DFT results

1. monoclinic In₃Al₃P₃SbAs₂ in Pm, #6: PBE+D3(BJ) (remark: doubtful: it includes the strain energy of another functional's geometry) mixing energy relative to InAlPAs and InAlPSb in the Pmm2 structure 5.997 meV/atom